H₂O* → OH* + H* on Ir(211) at a MeCp precoverage of 1.6 nm⁻² (1.82 nm² of surface per periodic cell) was studied in RPBE//rev-vdW-DF2 (remark: the clean surface's cell may differ in width), where its change in transition-state energy from the clean surface, with both energies relative to the gas equals 0.03 eV. the reaction CH3* → CH2* + H* on Al-terminated Al3Ti(110) precovered with 8.6 CH3 per nm² (1.4 nm² of surface per periodic cell) was studied in r2SCAN+rVV10//rev-vdW-DF2 (remark: the same calculation in rev-vdW-DF2 missed its lab check on clean surfaces' barriers; the layer has a lower arrangement that the search missed; the surface itself rearranges; the layer rearranges into a lower form than its reference; the layer is metastable; only an estimate, as no saddle converged), where its change in transition-state energy from the clean surface, with both energies relative to the gas equals 1.02 eV. bond scission in SiH₃N(CH₃)₂* giving SiH₂N(CH₃)₂* + H* on Si-terminated tetragonal MoSi₂(112) after adsorption of an additional 16.9 Si atoms nm⁻² (1.24 nm² of surface per periodic cell) was studied in RPBE//rev-vdW-DF2 (remark: the layer has a lower arrangement that the search missed; the surface itself rearranges; the layer rearranges into a lower form than its reference; it binds differently on the clean surface), where its change in transition-state energy from the clean surface, with both energies relative to the gas equals 0.68 eV. the reaction SiH4* + Cl* → SiH3* + HCl* on Si-terminated TaSi2(10-12) precovered with 9.2 Cl per nm² (1.53 nm² cell) was studied in RPBE//rev-vdW-DF2 (remark: the layer has a lower arrangement that the search missed; the barrier may be too high, as the path starts above the reactants' lowest state; the surface itself rearranges; the layer rearranges into a higher form than its reference, and a lower one may exist; may include a further rebuilding of the surface; the layer is metastable; only an estimate, as no saddle converged; it binds differently on the clean surface; the clean surface's value is doubtful), where its change in transition-state energy from the clean surface, with both energies relative to the gas equals 4.33 eV. the reaction SiH3CH3* → CH3* + SiH3* on Si-terminated CoSi2(111) precovered with 1.3 iPr-amd per nm² (1.49 nm² cell, iPr-amd: N,N'-diisopropylacetamidinate) was studied in r2SCAN+rVV10//rev-vdW-DF2 (remark: the same calculation in rev-vdW-DF2 missed its lab check on clean surfaces' barriers; the clean surface's cell may differ in width; it binds differently on the clean surface), where its change in transition-state energy from the clean surface, with both energies relative to the gas equals 0.06 eV. the reaction H₂O₂* → 2 OH* on Rh(111) precovered with 1.9 (EtCp) per nm² (1.57 nm² of surface per periodic cell) was studied in RPBE//rev-vdW-DF2 (remark: the clean surface's cell may differ in width; the clean surface's value is doubtful), where its change in transition-state energy from the clean surface, with both energies relative to the gas equals 0.05 eV. the elementary step SiH₃CH₃* → SiH₂CH₃* + H* on the Si-terminated (110) surface of Mo₃Si at a preadsorbed Si coverage of 8.9 nm⁻² (1.35 nm² of surface per periodic cell) was studied in RPBE//rev-vdW-DF2 (remark: the barrier may be too low, as DFT didn't follow the whole path; it binds differently on the clean surface), where its change in transition-state energy from the clean surface, with both energies relative to the gas equals 1.26 eV. Within r2SCAN+rVV10//rev-vdW-DF2, the reaction Ni(EtCp)2* → Ni(EtCp)* + (EtCp)* on Ni/Si-terminated NiSi(111) precovered with 2.6 H per nm² (1.54 nm² cell) (remark: the same calculation in rev-vdW-DF2 missed its lab check on clean surfaces' barriers; DFT didn't follow the whole path; the clean surface's value is doubtful) is found to have a change in transition-state energy from the clean surface, with both energies relative to the gas of 1.13 eV.